Simulation summary

Q: What does HSE06-D3(BJ) on r2SCAN+rVV10 geometries give for a bilayer of BiTeI (Te-Bi-I from the bottom) in AbC BcA stacking (stacking listed bottom to top, anions in uppercase) (remark: not checked against measurements; sensitive to the layer spacing, which this method didn't relax)?
A: The total energy relative to the AbC AbC-stacked bilayer is 18.71 meV per unit cell.

Task: estimate the rev-vdW-DF2 result for a bilayer of SnSSe (S-Sn-Se from the bottom) in AbC CaB stacking (stacking listed bottom to top, anions in uppercase) (remark: not checked against measurements; sensitive to the choice of valence shells).
Answer: total energy relative to the AbC AbC-stacked bilayer 92.12 meV per unit cell and van der Waals gap (distance between facing atomic planes) 3.713 Å

Q: What does r2SCAN+rVV10 give for a parallel bilayer of CdBr2 with its upper layer shifted 5/12 of the cell's long diagonal from AbC CaB stacking (site labels read bottom to top with capitals for anions, AbC AbC stacking at 1/3) (remark: not checked against measurements)?
A: The total energy relative to the AbC AbC-stacked bilayer is 7.72 meV per unit cell and the van der Waals gap (distance between facing atomic planes) is 3.256 Å.

Task: estimate the optB86b-vdW result for SnSSe/ZrSe₂ heterobilayer (top/bottom) in AbC/CaB stacking, upper layer Se-Sn-S bottom to top (atomic planes listed from the bottom, A/B/C for anions, layers strained to share one in-plane unit cell) (remark: not checked against measurements; sensitive to the choice of valence shells).
Answer: total energy relative to the AbC AbC-stacked bilayer 87.68 meV per unit cell and van der Waals gap (distance between facing atomic planes) 3.636 Å

Task: estimate the r2SCAN+rVV10 result for a ZrSSe/ZrSe₂ stack with the upper layer slid 5/6 of the long diagonal away from AbC CaB stacking, ZrSSe uppermost in S-Zr-Se order from the bottom (in-plane positions lettered from the bottom up, anions as capitals, layers strained to match, AbC AbC corresponds to 1/3) (remark: not checked against measurements).
Answer: total energy relative to the AbC AbC-stacked bilayer 54.58 meV per unit cell, van der Waals gap (distance between facing atomic planes) 3.421 Å and potential step ΔV (upper minus lower vacuum) -89.1 mV

Q: What does optB86b-vdW give for a bilayer of SnSSe (Se-Sn-S from the bottom) on SnS2 in AbC CaB stacking (sites lettered from the bottom, anions in capitals, strained to a common lattice) (remark: not checked against measurements; sensitive to the choice of valence shells)?
A: The total energy relative to the AbC AbC-stacked bilayer is 85.14 meV per unit cell and the van der Waals gap (distance between facing atomic planes) is 3.719 Å.

Q: What does r2SCAN+rVV10 give for a HfSSe/HfSe₂ stack with the upper layer slid 5/12 of the long diagonal away from AbC CaB stacking, HfSSe uppermost in S-Hf-Se order from the bottom (in-plane positions lettered from the bottom up, anions as capitals, layers strained to match, AbC AbC corresponds to 1/3) (remark: not checked against measurements)?
A: The total energy relative to the AbC AbC-stacked bilayer is 11.37 meV per unit cell, the van der Waals gap (distance between facing atomic planes) is 3.149 Å and the potential step ΔV (upper minus lower vacuum) is -49.4 mV.